First-principles data

Within rev-vdW-DF2, trigonal Hf₂ZrSe₄Te₂ in P3m1 (ε_biax = -1% in the (0001) plane) is found to have a V/N of 26 A^3/atom.
Within DFT (PBE), sphalerite (zinc sulfide) (+3% biaxial strain in (001), no Poisson relaxation) is found to have a ⟨d_NN⟩ of 2.401 Å, a shortest S–neighbor distance in the first coordination shell of 2.401 Å and a distance from sulfur to the furthest atom in its first coordination sphere of 2.401 Å.
cubic PtCu₂ in Fm-3m was studied in DFT (PBE), where its C11 equals 118.3 GPa, its C12 equals 120.5 GPa and its C44 equals -13.05 GPa.
Within DFT (PBEsol), hexagonal RhCo in P-6m2 is found to have an E_form of 0.1 eV/atom.